Mo2NbTi (Imm2), (001)-plane biaxial strain: -0.75% by DFT-PBE → D(E) averaged from about 0.2 eV below to about 0.2 eV above E_F 0.841 states/eV per atom, strain energy E_s 1.605 meV atom⁻¹, mean in-plane stress (negative in compression) -2.225 GPa